RPBE//rev-vdW-DF2 gives the reaction BC* → B* + C* on Si-terminated PtSi(011) (axes b < a < c) (remark: the surface itself rearranges; a much lower path may exist) a transition-state energy relative to the adsorbed reactant of 2.15 eV.

rev-vdW-DF2 predicts that the reaction SiH2Cl* → SiH2* + Cl* on Si/Ti-terminated C54-TiSi2(131) (axes a < b < c) (remark: this method missed its lab check) has a transition-state energy relative to the adsorbed reactant of 0.06 eV.